Computed values

Formula & Symmetry & Case & Method & Remark & Ionization potential [eV] \\
\hline
tetragonal Cs$_2$SnTe$_4$Zn(100) & I$\bar{4}$2m, No. 121 & 18.0 Å thin film & HSE06 & - & 5.65 \\
Fe$_2$O$_7$P$_2$ & - & film, in (010) orientation,, approximately 12 Å thick, with Sn on the outermost Fe sites & HISS & doubtful & 6.70 \\
BaVAs2O8 & C2/m & (100) surface, 8.2 Å film & PBEsol & - & 6.59 \\
CdPSe2S & C2/m & sheet, 2 layers & LDA+SOC & - & 5.87 \\
monoclinic N$_3$Sr$_2$V(001) & C2/c, No. 15 & 18.3 Å thin film & HISS+SOC & - & 4.74 \\
monoclinic BiO$_4$Y(001) & P2/c, No. 13 & 5.4 Å thin film & LDA & - & 7.49 \\
CaPS3 & R-3 & sheet, 3 layers & HSE06+D3 & - & 7.52 \\
monoclinic BiCaO$_3$(010) & P2$_1$/c, No. 14 & 9.0 Å thin film & r2SCAN+D3(BJ) & - & 5.66 \\